Computed values

Cu3AgI4 (P-43m, No. 215) | DFT-PBEsol | unit-cell parameter a 6.097 Å
MgCdSSe (P3m1, No. 156), (11-20)-oriented surface, 4.2 Å slab | HSE06@PBE | EA 3.32 eV
AlGa3P4 (P-43m) | PBEsol+D3(BJ) | formation energy per atom -0.39 eV per atom
6H-zinc sulfide, (10-10)-oriented surface, 10.9 Å slab | DFT-PBEsol | VBM depth below vacuum 5.14 eV [measured: ZnS (phase not stated): ionisation energy 7.6 eV]
CaMg2Bi2 (P-3m1, No. 164), (0001)-oriented surface, 7.6 Å slab | PBEsol+D3(BJ) | VBM depth below vacuum 3.93 eV
Li3LaCSe (P3m1, No. 156) | SevenNet-0 (machine-learned potential) | bulk modulus B 57 GPa
α-quartz silica (P3121, No. 152), (0001)-oriented surface, 5.5 Å slab | SevenNet-l3i5 (machine-learned potential) | γ_surf 2.20 J/m2 [measured: SiO2 (quartz, P3121): mean surface energy 0.78 J/m² (powder)]
mercuric sulfate (HgSO4) (Pmn21, No. 31), (100)-oriented surface, 9.8 Å slab | DFT-r2SCAN | VBM depth below vacuum 7.85 eV